According to r2SCAN+rVV10, a Hf0.5Zr0.5O2(001) thin-film capacitor (polar Pca21 phase, VO2-terminated SrVO3(001) electrodes, short-circuited) (8 cation planes thick, ordered alloy, cubic perovskite SrVO3 strained to fit the film, abrupt single-domain model, polarization counted from cubic fluorite, at the interface that the polarization points toward) (remark: not checked against measurements; the electrode is strained by up to 6.8%; an electrode reconstructed) has a number of contacts per unit area between film Hf and electrode Sr atoms of 3.8 per nm², a d_min(Hf_film–Sr_electrode) of 4.15 Å and an average Hf–Sr contact length (Hf in the film, Sr in the electrode) of 4.15 Å.